Computed values

1. 4H-SiC (P63mc), Sc on Si's site next to a vacancy of C, 4H polytype, charge +1, on the C site with 4 Si at 1.88 to 1.90 Å and the Si site with 4 C at 1.88 to 1.89 Å, atom: Sc with 4 C at 2.12 to 2.90 Å, part of the defect: HSE06 ΔSCF on r2SCAN geometries (remark: such values missed their lab check, which had only other elements) Sc 2p core-level binding energy shift relative to substitutional Sc on the Si site in charge state -1 1.63 eV
2. w-AlN, (Sc_Al + Mg_Al) complex, charge -1, atom: Sc with 4 N at 2.00 to 2.09 Å, part of the defect: PBEsol ΔSCF on r2SCAN geometries (remark: such values missed their lab check, which had only other elements) Sc 2p core-level binding energy shift relative to substitutional Sc on the Al site in charge state 0 -0.64 eV